Calculated properties

Formula, Case, Theory, Remark, Result
HCOOH* → HCOO* + H* on acac-precovered Rh(111) (1.9 acac/nm²), "1.57 nm² cell, acac: acetylacetonate", rev-vdW-DF2, this method missed its lab check on clean surfaces' barriers, Ea from the adsorbed reactant 0.27 eV; reverse barrier referenced to the products adsorbed separately 0.82 eV
reaction Al(CH3)2Cl* → Al(CH3)2* + Cl* on Al-terminated θ-CuAl2(001) precovered with 8.2 Cl per nm², supercell area of 1.46 nm², rev-vdW-DF2, "this method missed its lab check on clean surfaces' barriers; the surface itself rearranges; the layer rearranges into a higher form than its reference, and a lower one may exist; only an estimate, as no saddle converged", Ea from the adsorbed reactant 1.40 eV; saddle-point energy with respect to the gaseous reactant 0.97 eV
CH₃* dissociation to CH₂* and H* on the Ru(101̄5) surface at a precoverage of 7.4 CH₃ nm⁻², supercell area of 1.35 nm², RPBE//rev-vdW-DF2, -, "Ea from the adsorbed reactant 0.48 eV; reverse barrier referenced to the products adsorbed separately 0.61 eV; transition-state energy relative to that on the clean surface, both referenced to the gas phase 1.12 eV"
elementary step MoO₂Br₂* → MoOBr₂* + O* on O-covered Mo(321) with 10.8 preadsorbed O atoms per nm², supercell area of 1.11 nm², r2SCAN+rVV10//rev-vdW-DF2, "the same calculation in rev-vdW-DF2 missed its lab check on clean surfaces' barriers; the layer rearranges into a higher form than its reference, and a lower one may exist; the barrier may be too high, as the path starts above the reactants' lowest state; the saddle has no imaginary mode on a rigid slab; the surface itself rearranges", Ea from the adsorbed reactant 1.20 eV
reaction Ir(EtCp)(chd)* → Ir(chd)* + (EtCp)* on Ir(111) precovered with 5.0 O per nm², "1.61 nm² cell, chd: 1,3-cyclohexadiene", optB88-vdW//rev-vdW-DF2, the same calculation in rev-vdW-DF2 missed its lab check on clean surfaces' barriers; an adsorbed state may be short-lived; DFT didn't follow the whole path, Ea from the adsorbed reactant 0.96 eV
the reaction Co(acac)2* → Co(CH3C(O)CHC(CH2)O)(acac)* + H* on Si-terminated CoSi2(111) precovered with 4.0 CH3 per nm², "1.49 nm² cell, acac: acetylacetonate", r2SCAN+rVV10//rev-vdW-DF2, "the same calculation in rev-vdW-DF2 missed its lab check on clean surfaces' barriers; the surface itself rearranges; may be bound too weakly, as this method favours another spin", Ea from the adsorbed reactant 0.60 eV; saddle-point energy with respect to the gaseous reactant -1.28 eV
the reaction iPr-amd* → CH3CH(CH3)NC(CH3)NC(CH3)CH3* + H* on Al-terminated NiAl(100), "iPr-amd: N,N'-diisopropylacetamidinate", RPBE//rev-vdW-DF2, -, Ea from the adsorbed reactant 1.07 eV
elementary step AlClF* → AlCl* + F* at the Al/Ru-terminated (110) surface of RuAl, -, optB88-vdW//rev-vdW-DF2, the same calculation in rev-vdW-DF2 missed its lab check, Ea from the adsorbed reactant 0.57 eV